formula & space group & functional & theoretical band gap [eV] \\
\hline
In$_3$Se$_2$S$_2$ & R$\bar{3}$m & r2SCAN+rVV10 & 0.00 \\